Computed values

Crystal & Symmetry & System & Theory & Remark & Atomic volume [Å³ per atom] \\
\hline
hexagonal BaGa2Sn3 & No. 191 & - & SevenNet-0 (machine-learned potential) & - & 29.0 \\
triclinic ordered Zn0.75Cd0.25S0.25Se0.5Te0.25 & No. 1 & - & DFT-PBEsol & - & 24.1 \\
monoclinic ZrWMoN2 & No. 9 & - & DFT-PBEsol & - & 12.0 \\
orthorhombic ZrMoSe4 & No. 59 & - & r2SCAN+rVV10 & - & 22.7 \\
orthorhombic ZnPb3S2Se2 & No. 25 & - & PET-OMAD-S (machine-learned potential) & - & 25.0 \\
triclinic AgCuCdSnSeS3 & No. 1 & - & hybrid DFT (HSE06) & - & 23.9 \\
trigonal ordered Cd0.375Hg0.25Zn0.375S & No. 156 & 4.5 GPa & DFT (LDA) & - & 21.2 \\
monoclinic ordered LiTlS0.5Te1.5 & No. 5 & - & DFT (r2SCAN) & - & 31.4 \\
tetragonal SrCu2In2 & No. 139 & - & hybrid DFT (HSE06) & - & 22.7 \\
rhombohedral ordered Sn0.75Ge0.25O2 & No. 148 & - & DFT (r2SCAN) & - & 10.4 \\
YGaO2Te & P4mm & - & DFT (r2SCAN) & - & 18.1 \\
trigonal Mg2In2Se3Te2 & No. 164 & - & r2SCAN+D3(BJ) & - & 28.2 \\
tetragonal ordered MnIn0.5Al0.5 & No. 123 & - & SCAN+rVV10 & doubtful & 15.7 \\
rhombohedral NbCr2C2 & No. 166 & - & AM05 & - & 10.3 \\
tetragonal Ba2AgCuTe2F2 & No. 115 & 4 GPa & DFT-PBEsol & - & 21.4 \\
trigonal ordered Zn0.5Hg0.5Te & No. 156 & -1.5% isotropic strain within the (11-20) plane & WC & - & 31.5 \\